At the r2SCAN with the gap of HSE06, with independent particles level, paramelaconite (Cu4O3) shows a k (film, λ = 248 nm) of 0.95 and a n (film, λ = 248 nm) of 2.42. According to r2SCAN, with independent particles, Hf4 S8 Sr1 [C2/m] has a k (film, λ = 248 nm) of 0.57 and a n (film, λ = 248 nm) of 2.49. According to r2SCAN+U with the gap of HSE06, with independent particles, Ba2 H1 Mn1 O9 V2 [P2_1/m] has a k (film, λ = 248 nm) of 0.20 and a n (film, λ = 248 nm) of 2.34. At the r2SCAN+rVV10, with independent particles level, Lu7Pd2Te2 [Imm2] shows a k (film, λ = 248 nm) of 1.91 and a n (film, λ = 248 nm) of 2.21. According to r2SCAN, with independent particles, Au4 Pb4 Rb1 [P4_2/nmc] has a k (film, λ = 248 nm) of 1.94 and a n (film, λ = 248 nm) of 1.04. At the r2SCAN, with independent particles level, O1 Sc2 Ti6 [P-3m1] shows a k (film, λ = 248 nm) of 2.44 and a n (film, λ = 248 nm) of 1.25. At the r2SCAN+rVV10, with independent particles level, Ca3 Ir2 Sn2 [Pbcm] shows a k (film, λ = 248 nm) of 1.62 and a n (film, λ = 248 nm) of 1.70. According to r2SCAN, with independent particles, Ca3Au2Bi2 [Cmmm] has a k (film, λ = 248 nm) of 2.00 and a n (film, λ = 248 nm) of 1.46.